Relaxed structures from a DFT study of GeH4 adsorbed on bare monoclinic HfO2(001)

They can include metastable forms and reference structures, such as a clean host or a free molecule. Learned potentials proposed many of the starting structures, and made any amorphous part.

A slab (GeH4Hf32O64), relaxed in r2SCAN+rVV10 with the first 24 atoms held:
101
Lattice="10.179 0 0 0 10.3684 0 0 0 27" pbc="T T F"
O 4.043 3.686 5
O 9.132 3.686 5
O 4.043 8.87 5
O 9.132 8.87 5
O 1.29 1.035 5.263
O 6.38 1.035 5.263
O 1.29 6.219 5.263
O 6.38 6.219 5.263
Hf 2.806 4.949 5.895
Hf 7.896 4.949 5.895
Hf 2.806 10.133 5.895
Hf 7.896 10.133 5.895
Hf 0.106 2.399 6.099
Hf 5.196 2.399 6.099
Hf 0.106 7.583 6.099
Hf 5.196 7.583 6.099
O 1.55 3.67 6.667
O 6.64 3.67 6.667
O 1.55 8.854 6.667
O 6.64 8.854 6.667
O 3.633 1.3 6.998
O 8.723 1.3 6.998
O 3.633 6.484 6.998
O 8.723 6.484 6.998
O 3.924 3.966 7.595
O 9.014 3.967 7.595
O 3.925 9.151 7.594
O 9.016 9.15 7.593
O 0.876 1.598 7.985
O 5.963 1.601 7.986
O 0.875 6.783 7.983
O 5.964 6.784 7.986
Hf 2.461 2.816 8.474
Hf 7.551 2.817 8.472
Hf 2.462 8 8.471
Hf 7.552 8.001 8.471
Hf 4.744 0.24 8.817
Hf 9.835 0.238 8.817
Hf 4.746 5.422 8.818
Hf 9.833 5.425 8.817
O 1.226 4.177 9.293
O 6.318 4.176 9.295
O 1.226 9.358 9.295
O 6.322 9.367 9.287
O 3.196 1.321 9.727
O 8.288 1.324 9.725
O 3.198 6.506 9.723
O 8.287 6.508 9.724
O 3.584 3.86 10.212
O 8.674 3.865 10.212
O 3.587 9.048 10.208
O 8.681 9.051 10.206
O 0.466 1.013 10.647
O 5.553 1.009 10.65
O 0.469 6.201 10.643
O 5.553 6.19 10.649
Hf 2.042 4.952 11.117
Hf 7.13 4.95 11.122
Hf 2.044 10.136 11.117
Hf 7.133 10.135 11.115
Hf 4.319 2.369 11.475
Hf 9.409 2.374 11.465
Hf 4.322 7.559 11.464
Hf 9.42 7.565 11.466
O 5.924 8.759 11.932
O 0.809 3.602 11.952
O 5.904 3.593 11.954
O 0.829 8.779 11.962
O 7.939 1.23 12.344
O 2.858 6.41 12.342
O 7.949 6.416 12.341
O 2.853 1.216 12.352
O 3.146 3.89 12.925
O 8.235 3.897 12.935
O 3.165 9.071 12.931
O 8.253 9.079 12.918
O 0.134 1.529 13.275
O 5.218 1.53 13.289
O 0.147 6.721 13.278
O 5.223 6.717 13.281
Hf 1.575 2.808 13.836
Hf 6.669 2.794 13.838
Hf 6.696 7.973 13.815
Hf 1.594 7.992 13.85
Hf 9.051 0.25 14.038
Hf 3.973 5.418 14.032
Hf 9.068 5.432 14.037
Hf 3.954 0.239 14.062
O 5.556 9.366 14.645
O 0.391 4.165 14.684
O 5.487 4.161 14.679
O 0.376 9.341 14.675
O 7.825 1.518 14.944
O 2.74 1.56 14.936
O 2.712 6.643 14.942
O 7.834 6.69 14.941
H 2.98 9.277 15.614
H 4.487 7.822 16.97
Ge 3.579 9.025 17.031
H 4.31 10.307 17.398
H 2.345 8.814 17.89

A slab (GeH4Hf32O64), relaxed in r2SCAN+rVV10 with the first 24 atoms held:
101
Lattice="10.179 0 0 0 10.3684 0 0 0 27" pbc="T T F"
O 4.043 3.686 5
O 9.132 3.686 5
O 4.043 8.87 5
O 9.132 8.87 5
O 1.29 1.035 5.263
O 6.38 1.035 5.263
O 1.29 6.219 5.263
O 6.38 6.219 5.263
Hf 2.806 4.949 5.895
Hf 7.896 4.949 5.895
Hf 2.806 10.133 5.895
Hf 7.896 10.133 5.895
Hf 0.106 2.399 6.099
Hf 5.196 2.399 6.099
Hf 0.106 7.583 6.099
Hf 5.196 7.583 6.099
O 1.55 3.67 6.667
O 6.64 3.67 6.667
O 1.55 8.854 6.667
O 6.64 8.854 6.667
O 3.633 1.3 6.998
O 8.723 1.3 6.998
O 3.633 6.484 6.998
O 8.723 6.484 6.998
O 3.924 3.966 7.595
O 9.014 3.967 7.595
O 3.924 9.151 7.594
O 9.015 9.15 7.593
O 0.876 1.598 7.985
O 5.963 1.601 7.986
O 0.875 6.783 7.984
O 5.964 6.784 7.986
Hf 2.461 2.816 8.474
Hf 7.551 2.817 8.472
Hf 2.462 8 8.471
Hf 7.552 8.001 8.471
Hf 4.744 0.24 8.818
Hf 9.834 0.238 8.817
Hf 4.746 5.422 8.818
Hf 9.833 5.425 8.817
O 1.226 4.177 9.294
O 6.318 4.176 9.295
O 1.226 9.358 9.295
O 6.321 9.367 9.287
O 3.196 1.321 9.727
O 8.288 1.324 9.725
O 3.198 6.506 9.723
O 8.288 6.508 9.725
O 3.584 3.86 10.213
O 8.674 3.865 10.212
O 3.587 9.048 10.208
O 8.68 9.051 10.207
O 0.466 1.013 10.647
O 0.469 6.201 10.644
O 5.553 6.191 10.648
O 5.553 1.01 10.65
Hf 2.042 4.952 11.117
Hf 7.13 4.95 11.122
Hf 2.044 10.136 11.117
Hf 7.132 10.135 11.115
Hf 4.319 2.369 11.475
Hf 9.41 2.374 11.465
Hf 4.322 7.558 11.464
Hf 9.42 7.565 11.467
O 5.923 8.76 11.932
O 0.809 3.602 11.952
O 5.904 3.593 11.955
O 0.829 8.779 11.962
O 7.939 1.23 12.344
O 2.858 6.41 12.342
O 7.949 6.417 12.341
O 2.854 1.216 12.352
O 3.146 3.89 12.926
O 8.235 3.897 12.936
O 3.164 9.071 12.93
O 8.253 9.079 12.919
O 0.134 1.529 13.276
O 5.218 1.53 13.289
O 0.147 6.721 13.279
O 5.224 6.717 13.28
Hf 1.575 2.808 13.836
Hf 6.67 2.794 13.839
Hf 6.696 7.973 13.816
Hf 1.594 7.991 13.851
Hf 9.051 0.25 14.039
Hf 3.973 5.418 14.032
Hf 9.068 5.432 14.038
Hf 3.953 0.239 14.062
O 5.554 9.366 14.645
O 0.391 4.165 14.684
O 5.488 4.161 14.679
O 0.376 9.341 14.676
O 7.826 1.517 14.945
O 2.739 1.559 14.935
O 2.714 6.644 14.943
O 7.834 6.69 14.941
H 2.981 9.28 15.613
H 4.482 7.834 16.984
Ge 3.576 9.039 17.034
H 4.309 10.322 17.391
H 2.341 8.838 17.894

A slab (GeH4Hf32O64), relaxed in r2SCAN+rVV10 with the first 24 atoms held:
101
Lattice="10.179 0 0 0 10.3684 0 0 0 27" pbc="T T F"
O 4.043 3.686 5
O 9.132 3.686 5
O 4.043 8.87 5
O 9.132 8.87 5
O 1.29 1.035 5.263
O 6.38 1.035 5.263
O 1.29 6.219 5.263
O 6.38 6.219 5.263
Hf 2.806 4.949 5.895
Hf 7.896 4.949 5.895
Hf 2.806 10.133 5.895
Hf 7.896 10.133 5.895
Hf 0.106 2.399 6.099
Hf 5.196 2.399 6.099
Hf 0.106 7.583 6.099
Hf 5.196 7.583 6.099
O 1.55 3.67 6.667
O 6.64 3.67 6.667
O 1.55 8.854 6.667
O 6.64 8.854 6.667
O 3.633 1.3 6.998
O 8.723 1.3 6.998
O 3.633 6.484 6.998
O 8.723 6.484 6.998
O 3.924 3.966 7.595
O 9.014 3.967 7.595
O 3.924 9.151 7.594
O 9.015 9.15 7.593
O 0.875 1.599 7.985
O 5.963 1.601 7.986
O 0.875 6.783 7.984
O 5.964 6.784 7.986
Hf 2.461 2.817 8.474
Hf 7.551 2.817 8.472
Hf 2.462 8 8.471
Hf 7.552 8.001 8.471
Hf 4.744 0.24 8.817
Hf 9.834 0.238 8.817
Hf 4.746 5.422 8.818
Hf 9.833 5.425 8.817
O 1.226 4.177 9.293
O 6.318 4.176 9.295
O 1.226 9.358 9.295
O 6.321 9.367 9.287
O 3.195 1.321 9.727
O 8.288 1.324 9.725
O 3.198 6.506 9.723
O 8.287 6.508 9.725
O 3.584 3.86 10.213
O 8.673 3.865 10.212
O 3.587 9.048 10.208
O 8.68 9.051 10.207
O 0.466 1.013 10.647
O 5.553 1.01 10.65
O 0.469 6.201 10.644
O 5.553 6.19 10.648
Hf 2.042 4.952 11.117
Hf 7.13 4.95 11.122
Hf 2.044 10.136 11.117
Hf 7.132 10.135 11.115
Hf 4.319 2.369 11.475
Hf 9.409 2.374 11.465
Hf 4.322 7.558 11.464
Hf 9.42 7.565 11.466
O 5.923 8.76 11.932
O 0.809 3.602 11.952
O 5.904 3.593 11.955
O 0.829 8.779 11.962
O 7.939 1.23 12.344
O 2.857 6.41 12.342
O 7.949 6.416 12.341
O 2.854 1.216 12.351
O 3.146 3.89 12.926
O 8.235 3.897 12.936
O 3.164 9.071 12.93
O 8.252 9.079 12.919
O 0.134 1.529 13.275
O 5.218 1.53 13.289
O 0.147 6.721 13.278
O 5.224 6.717 13.28
Hf 1.574 2.809 13.836
Hf 6.67 2.794 13.838
Hf 6.695 7.973 13.816
Hf 1.594 7.991 13.85
Hf 9.051 0.25 14.039
Hf 3.974 5.417 14.032
Hf 9.068 5.432 14.037
Hf 3.953 0.239 14.061
O 5.554 9.366 14.645
O 0.391 4.165 14.684
O 5.488 4.16 14.679
O 0.376 9.34 14.675
O 7.825 1.517 14.945
O 2.739 1.56 14.935
O 2.713 6.643 14.943
O 7.834 6.69 14.941
H 2.979 9.279 15.612
H 4.477 7.835 16.988
Ge 3.571 9.041 17.034
H 4.304 10.323 17.392
H 2.335 8.841 17.893

A slab (GeH4Hf32O64), relaxed in r2SCAN+rVV10 with the first 24 atoms held:
101
Lattice="10.179 0 0 0 10.3684 0 0 0 27" pbc="T T F"
O 4.043 3.686 5
O 9.132 3.686 5
O 4.043 8.87 5
O 9.132 8.87 5
O 1.29 1.035 5.263
O 6.38 1.035 5.263
O 1.29 6.219 5.263
O 6.38 6.219 5.263
Hf 2.806 4.949 5.895
Hf 7.896 4.949 5.895
Hf 2.806 10.133 5.895
Hf 7.896 10.133 5.895
Hf 0.106 2.399 6.099
Hf 5.196 2.399 6.099
Hf 0.106 7.583 6.099
Hf 5.196 7.583 6.099
O 1.55 3.67 6.667
O 6.64 3.67 6.667
O 1.55 8.854 6.667
O 6.64 8.854 6.667
O 3.633 1.3 6.998
O 8.723 1.3 6.998
O 3.633 6.484 6.998
O 8.723 6.484 6.998
O 3.924 3.967 7.595
O 9.014 3.966 7.595
O 3.926 9.15 7.593
O 9.014 9.151 7.594
O 0.874 1.601 7.986
O 5.965 1.599 7.985
O 0.874 6.784 7.986
O 5.965 6.783 7.984
Hf 2.461 2.817 8.472
Hf 7.551 2.817 8.474
Hf 2.463 8 8.471
Hf 7.551 8 8.471
Hf 4.745 0.238 8.817
Hf 9.834 0.24 8.817
Hf 4.744 5.425 8.817
Hf 9.835 5.422 8.818
O 1.228 4.176 9.295
O 6.316 4.177 9.293
O 1.232 9.367 9.287
O 6.315 9.358 9.295
O 3.198 1.324 9.725
O 8.285 1.321 9.727
O 3.198 6.508 9.725
O 8.288 6.506 9.723
O 3.584 3.865 10.212
O 8.673 3.86 10.213
O 8.676 9.048 10.208
O 3.591 9.051 10.207
O 0.463 1.01 10.65
O 5.556 1.013 10.646
O 0.464 6.19 10.649
O 5.559 6.201 10.644
Hf 2.04 4.95 11.122
Hf 7.131 4.952 11.117
Hf 2.043 10.135 11.115
Hf 7.133 10.136 11.117
Hf 4.32 2.374 11.465
Hf 9.409 2.369 11.475
Hf 4.33 7.565 11.466
Hf 9.412 7.558 11.464
O 0.833 8.76 11.932
O 0.814 3.593 11.955
O 5.899 3.602 11.952
O 5.918 8.779 11.962
O 2.849 1.23 12.344
O 2.86 6.417 12.341
O 7.947 6.41 12.342
O 7.943 1.216 12.351
O 3.146 3.897 12.936
O 8.236 3.89 12.926
O 3.163 9.079 12.919
O 8.254 9.07 12.93
O 0.129 1.53 13.289
O 5.224 1.529 13.275
O 0.134 6.717 13.28
O 5.236 6.721 13.278
Hf 1.58 2.794 13.838
Hf 6.664 2.808 13.836
Hf 1.606 7.973 13.816
Hf 6.683 7.991 13.85
Hf 3.961 0.25 14.039
Hf 3.978 5.432 14.037
Hf 9.063 5.418 14.032
Hf 9.043 0.238 14.061
O 0.465 9.366 14.645
O 0.398 4.16 14.679
O 5.481 4.165 14.684
O 5.465 9.34 14.675
O 2.736 1.517 14.945
O 7.829 1.559 14.935
O 7.803 6.644 14.943
O 2.744 6.689 14.941
H 8.071 9.279 15.613
H 9.572 7.832 16.983
Ge 8.662 9.034 17.034
H 9.392 10.317 17.398
H 7.426 8.827 17.89

A slab (GeH4Hf32O64), relaxed in r2SCAN+rVV10 with the first 24 atoms held:
101
Lattice="10.179 0 0 0 10.3684 0 0 0 27" pbc="T T F"
O 4.043 3.686 5
O 9.132 3.686 5
O 4.043 8.87 5
O 9.132 8.87 5
O 1.29 1.035 5.263
O 6.38 1.035 5.263
O 1.29 6.219 5.263
O 6.38 6.219 5.263
Hf 2.806 4.949 5.895
Hf 7.896 4.949 5.895
Hf 2.806 10.133 5.895
Hf 7.896 10.133 5.895
Hf 0.106 2.399 6.099
Hf 5.196 2.399 6.099
Hf 0.106 7.583 6.099
Hf 5.196 7.583 6.099
O 1.55 3.67 6.667
O 6.64 3.67 6.667
O 1.55 8.854 6.667
O 6.64 8.854 6.667
O 3.633 1.3 6.998
O 8.723 1.3 6.998
O 3.633 6.484 6.998
O 8.723 6.484 6.998
O 3.924 3.966 7.595
O 9.013 3.967 7.596
O 3.923 9.149 7.598
O 9.015 9.15 7.595
O 0.876 1.599 7.983
O 5.966 1.598 7.982
O 0.875 6.784 7.984
O 5.966 6.782 7.982
Hf 2.459 2.819 8.474
Hf 7.549 2.818 8.473
Hf 2.458 8.003 8.476
Hf 7.551 8.001 8.472
Hf 4.745 0.241 8.815
Hf 9.836 0.239 8.817
Hf 4.743 5.425 8.815
Hf 9.832 5.426 8.817
O 1.225 4.179 9.295
O 6.311 4.173 9.297
O 1.229 9.364 9.299
O 6.317 9.361 9.291
O 3.2 1.326 9.724
O 8.291 1.326 9.724
O 3.2 6.511 9.725
O 8.289 6.511 9.724
O 3.581 3.868 10.214
O 8.669 3.869 10.214
O 3.586 9.055 10.223
O 8.678 9.054 10.213
O 0.47 1.019 10.642
O 5.56 1.015 10.637
O 0.471 6.206 10.641
O 5.557 6.199 10.639
Hf 7.124 4.949 11.123
Hf 2.039 4.956 11.122
Hf 2.046 10.145 11.13
Hf 7.128 10.134 11.118
Hf 4.322 2.371 11.46
Hf 9.406 2.372 11.462
Hf 4.327 7.559 11.466
Hf 9.419 7.564 11.467
O 5.921 8.763 11.945
O 0.805 3.605 11.951
O 5.902 3.594 11.961
O 0.83 8.78 11.959
O 2.86 1.235 12.348
O 7.942 1.222 12.342
O 2.857 6.419 12.345
O 7.955 6.407 12.34
O 3.144 3.897 12.939
O 8.233 3.885 12.944
O 8.253 9.067 12.936
O 3.164 9.092 12.968
O 0.137 1.521 13.261
O 5.236 1.51 13.253
O 0.149 6.711 13.273
O 5.241 6.687 13.261
Hf 1.575 2.798 13.828
Hf 6.673 2.785 13.842
Hf 1.597 7.983 13.841
Hf 6.692 7.954 13.826
Hf 9.07 0.236 14.04
Hf 3.976 5.424 14.043
Hf 9.074 5.421 14.036
Hf 3.995 0.255 14.083
O 5.483 4.144 14.685
O 0.399 4.156 14.684
O 0.404 9.34 14.681
O 5.508 9.299 14.664
O 2.686 1.503 14.932
O 7.84 1.502 14.94
O 2.745 6.688 14.943
O 7.836 6.669 14.942
H 5.25 1.261 15.848
Ge 4.704 1.364 17.284
H 4.037 2.713 17.445
H 3.727 0.218 17.487
H 5.918 1.211 18.186

A slab (GeH4Hf32O64), relaxed in r2SCAN+rVV10 with the first 24 atoms held:
101
Lattice="10.179 0 0 0 10.3684 0 0 0 27" pbc="T T F"
O 4.043 3.686 5
O 9.132 3.686 5
O 4.043 8.87 5
O 9.132 8.87 5
O 1.29 1.035 5.263
O 6.38 1.035 5.263
O 1.29 6.219 5.263
O 6.38 6.219 5.263
Hf 2.806 4.949 5.895
Hf 7.896 4.949 5.895
Hf 2.806 10.133 5.895
Hf 7.896 10.133 5.895
Hf 0.106 2.399 6.099
Hf 5.196 2.399 6.099
Hf 0.106 7.583 6.099
Hf 5.196 7.583 6.099
O 1.55 3.67 6.667
O 6.64 3.67 6.667
O 1.55 8.854 6.667
O 6.64 8.854 6.667
O 3.633 1.3 6.998
O 8.723 1.3 6.998
O 3.633 6.484 6.998
O 8.723 6.484 6.998
O 3.929 3.97 7.57
O 9.015 3.962 7.601
O 3.925 9.142 7.59
O 9.012 9.158 7.599
O 0.878 1.588 7.981
O 5.969 1.593 7.97
O 0.876 6.772 7.996
O 5.965 6.785 7.984
Hf 2.476 2.801 8.453
Hf 7.552 2.808 8.478
Hf 2.46 8 8.475
Hf 7.554 7.995 8.473
Hf 4.765 0.222 8.807
Hf 9.82 0.254 8.821
Hf 4.74 5.423 8.81
Hf 9.839 5.407 8.831
O 1.198 4.116 9.331
O 6.336 4.198 9.28
O 6.318 9.332 9.316
O 1.208 9.361 9.303
O 3.217 1.306 9.706
O 8.275 1.304 9.711
O 3.181 6.495 9.728
O 8.289 6.495 9.731
O 3.6 3.857 10.121
O 8.7 3.865 10.229
O 3.559 9.028 10.198
O 8.671 9.038 10.218
O 5.601 1.024 10.588
O 0.482 1.059 10.669
O 0.45 6.171 10.679
O 5.536 6.202 10.654
Hf 2.052 4.915 11.111
Hf 7.146 4.976 11.105
Hf 2.025 10.114 11.099
Hf 7.153 10.166 11.126
Hf 4.379 2.402 11.386
Hf 9.498 2.458 11.535
Hf 4.277 7.532 11.491
Hf 9.396 7.551 11.476
O 5.98 3.557 11.877
O 0.775 8.79 11.957
O 5.767 8.916 11.988
O 0.856 3.675 12.145
O 2.873 1.25 12.302
O 8.025 1.285 12.331
O 7.81 6.529 12.341
O 2.792 6.36 12.357
O 3.325 3.811 12.728
O 8.226 3.994 12.938
O 3.108 9.041 12.887
O 8.182 9.144 12.909
O 5.303 1.502 13.187
O 0.037 6.729 13.348
O 5.12 6.743 13.305
O 0.205 1.605 13.378
Hf 1.98 2.517 13.761
Hf 6.7 2.817 13.798
Hf 6.596 8.014 13.787
Hf 4.174 0.077 13.927
Hf 1.524 7.99 13.861
Hf 9.068 0.284 14.032
Hf 3.846 5.353 14.059
Hf 8.796 5.608 14.131
O 5.498 4.181 14.594
O 0.348 9.365 14.692
O 5.546 9.341 14.794
O 2.951 1.228 14.916
O 7.827 1.528 14.933
H 2.401 4.057 14.929
O 2.69 6.76 14.928
O 7.633 6.875 15.018
O 9.617 4.524 15.503
H 0.845 2.318 15.834
Ge 0.134 3.416 16.674
H 9.196 2.757 17.466
H 1.166 4.147 17.512

A slab (GeH4Hf32O64), relaxed in r2SCAN+rVV10 with the first 24 atoms held:
101
Lattice="10.179 0 0 0 10.3684 0 0 0 27" pbc="T T F"
O 4.043 3.686 5
O 9.132 3.686 5
O 4.043 8.87 5
O 9.132 8.87 5
O 1.29 1.035 5.263
O 6.38 1.035 5.263
O 1.29 6.219 5.263
O 6.38 6.219 5.263
Hf 2.806 4.949 5.895
Hf 7.896 4.949 5.895
Hf 2.806 10.133 5.895
Hf 7.896 10.133 5.895
Hf 0.106 2.399 6.099
Hf 5.196 2.399 6.099
Hf 0.106 7.583 6.099
Hf 5.196 7.583 6.099
O 1.55 3.67 6.667
O 6.64 3.67 6.667
O 1.55 8.854 6.667
O 6.64 8.854 6.667
O 3.633 1.3 6.998
O 8.723 1.3 6.998
O 3.633 6.484 6.998
O 8.723 6.484 6.998
O 3.929 3.97 7.57
O 9.015 3.962 7.601
O 3.925 9.142 7.589
O 9.013 9.158 7.599
O 0.878 1.589 7.981
O 5.969 1.593 7.97
O 0.876 6.772 7.996
O 5.965 6.786 7.984
Hf 2.476 2.802 8.453
Hf 7.552 2.808 8.478
Hf 2.46 8.001 8.475
Hf 7.554 7.996 8.473
Hf 4.765 0.222 8.807
Hf 9.82 0.254 8.821
Hf 4.74 5.423 8.81
Hf 9.84 5.407 8.831
O 1.198 4.116 9.331
O 6.336 4.198 9.279
O 6.318 9.333 9.316
O 1.209 9.361 9.303
O 3.217 1.306 9.706
O 8.275 1.303 9.71
O 3.181 6.496 9.727
O 8.289 6.496 9.731
O 3.601 3.858 10.121
O 8.7 3.866 10.229
O 3.56 9.028 10.197
O 8.671 9.039 10.217
O 5.602 1.024 10.588
O 0.483 1.059 10.668
O 0.45 6.172 10.678
O 5.537 6.203 10.653
Hf 2.053 4.916 11.112
Hf 7.146 4.977 11.105
Hf 2.026 10.115 11.099
Hf 7.153 10.167 11.126
Hf 4.379 2.402 11.387
Hf 9.499 2.459 11.535
Hf 4.278 7.532 11.491
Hf 9.396 7.552 11.476
O 5.98 3.558 11.877
O 0.776 8.791 11.957
O 5.767 8.918 11.988
O 0.856 3.676 12.145
O 2.874 1.251 12.302
O 8.026 1.286 12.33
O 7.812 6.529 12.34
O 2.792 6.361 12.356
O 3.325 3.812 12.728
O 8.228 3.994 12.938
O 3.109 9.041 12.886
O 8.183 9.144 12.908
O 5.305 1.503 13.186
O 0.038 6.73 13.347
O 5.121 6.743 13.304
O 0.206 1.606 13.377
Hf 1.981 2.518 13.764
Hf 6.701 2.818 13.798
Hf 6.597 8.014 13.786
Hf 4.176 0.078 13.925
Hf 1.525 7.991 13.86
Hf 9.069 0.284 14.031
Hf 3.847 5.353 14.058
Hf 8.798 5.608 14.13
O 5.498 4.181 14.595
O 0.35 9.366 14.691
O 5.548 9.342 14.793
O 2.954 1.229 14.916
O 7.829 1.53 14.933
H 2.403 4.058 14.93
O 2.691 6.76 14.927
O 7.634 6.874 15.017
O 9.624 4.528 15.503
H 0.857 2.322 15.821
Ge 0.15 3.419 16.667
H 9.219 2.753 17.462
H 1.188 4.147 17.5
